Computed values

* aluminum nitride (AlN), yttrium-on-aluminum substitution adjacent to an aluminum vacancy, charge -1, spin 1, about Cs symmetry, nucleus: Al with 4 N at 1.86 to 1.90 Å, 1.86 Å from the atom with the most spin, mean of 2 alike: DD-PBE0 on HSE06 geometries (remark: the sign means little, as η is near 1) quadrupole coupling constant CQ(²⁷Al) -3.23 MHz
* alpha-aluminum oxide in R3̄c, No. 167, silicon-on-aluminum substitution adjacent to a zirconium-on-aluminum substitution, charge -1, spin 1/2, about C1 symmetry, nucleus: Al with 6 O at 1.73 to 2.03 Å, 2.89 Å from the atom with the most spin: r2SCAN on HSE06 geometries (remark: this charge is never the stable one) quadrupole coupling constant CQ(²⁷Al) -10.5 MHz, spin density integrated over the atom's Voronoi cell 0.006 electrons